DFT results

aqueous cleavage of the Si-O bond of Si(C3H7)(OH)2-OSiH3 (a cluster model of a low-k film or a silane's monolayer) by HF with H3O⁺, explicit solvation by 3 extra waters, 1 molar etchant in preassociated form, associative channel
functional: ωB97M-V/C-PCM//B3LYP-D4
remark: this method missed its lab check; the change with temperature is unreliable
log10 of the Eyring rate constant per bond (s⁻¹) at 80 °C and 1 M preassociated etchant: 1.6

aqueous cleavage of the B-N bond of B(NH2)(OH)-NHB(NH2)2 (a cluster model of boron nitride) by F⁻, 3 additional explicit H₂O, etchant at 1 mol L⁻¹, associative reaction path
functional: ωB97M-V/C-PCM//B3LYP-D4
remark: this method missed its lab check; the change with temperature is unreliable
log10(k<sub>Eyring</sub>/s⁻¹) per bond at 80 °C with 1 mol/L etchant: -2.3